DFT results

compound, symmetry, case, theory, remark, defect formation enthalpy ΔHf [eV]
SnHf2SiO8, Cmm2, "Si_Hf (q = 0) defect (site 1 of 2), 24-atom supercell, referenced to the pure elements", WC, doubtful: it includes the strain energy of another functional's geometry, 3.7